Simulation summary

monoclinic zirconium oxide, hafnium incorporated on the zirconium sublattice complexed with an oxygen interstitial, charge +1, spin 1/2, about C1 symmetry, nucleus: Zr with 7 O at 2.07 to 2.27 Å, 3.23 Å from the atom with the most spin by r2SCAN on HSE06 geometries (remark: this charge is never the stable one) => quadrupole coupling eQVzz/h of ⁹¹Zr -14.4 MHz, net spin on the atom (in its Voronoi cell) -0.002 electrons